Computed values

We ran TASK on r²SCAN geometries on ZnO (P63mc) with Sb on 1.39% of the Zn sites (5.9×10²⁰ cm⁻³) (periodic array of neutral dopants, at the undoped r2SCAN lattice, site symmetry 3m, no spin-orbit coupling) (remark: not checked against measurements; another form is close in energy, and other methods may prefer it) and found that its calculated mean energy of the in-gap impurity band above the valence band maximum is 0.66 eV, its calculated lower edge of the in-gap impurity band relative to the VBM is 0.55 eV, its calculated upper edge of the in-gap impurity band relative to the VBM is 0.68 eV, its proportion of in-gap impurity band states occupied by electrons is 100 %, its Sb-projected weight of the in-gap impurity band is 25 % and its contribution from the neighbours of Sb to the impurity band in the band gap is 54 %.